LDA gives W4MoGe3 in I4/mcm (remark: doubtful: it includes the strain energy of another functional's geometry) a formation energy from the elements of 0.07 eV atom⁻¹. r2SCAN gives YBi in Pm-3m (keeping the ScBi lattice) a mean distance to the closest neighbouring atom of 3.217 Å and an average nearest-neighbor distance at the 8-coordinate Y site of 3.217 Å. LDA gives Ca2MnSbO6 in C2/m ([001]–[010] shear strain: +2.4%) (remark: not the ground state) a net magnetization of 0.40 μ_B/atom. RPA@r2SCAN predicts that MgHf2N in R-3m (initial space group R-3m) has a formation energy from the elements of -0.83 eV atom⁻¹.